* Pb3Sn2O7 (R-3c): DFT-PBEsol (remark: without LO-TO splitting) highest zone-center phonon 709 cm-1
* MnPt₂Fe (Pmmm): DFT-HSE06 (remark: not the ground state; doubtful: it relaxed to a cell whose proportions differ from the given one's by over 8%; without LO-TO splitting) highest zone-center phonon 264 cm-1
* GaNi₈Gd₂Ge (Immm): PET-OMat-S (machine-learned potential) (remark: without LO-TO splitting) highest zone-center phonon 299 cm-1
* TiVO3 (Pm-3m): PET-OMat-S (machine-learned potential) (remark: not the ground state; without LO-TO splitting) highest zone-center phonon 584 cm-1